| formula | case | method | remark | trap energy ET − EV for the 0/-1 transition, with respect to the a-In3GaZn2O8 valence band [eV] |
|---|---|---|---|---|
| nitrogen substituting for oxygen near the interface of amorphous HfO2 on amorphous In3GaZn2O8 | in the amorphous In3GaZn2O8, 6.4 Å away from interface 1 | r2SCAN | one site in one model; a metastable level in HSE06; the glass itself may hold the carrier; the same calculation in HSE06 missed its lab check | 0.92 |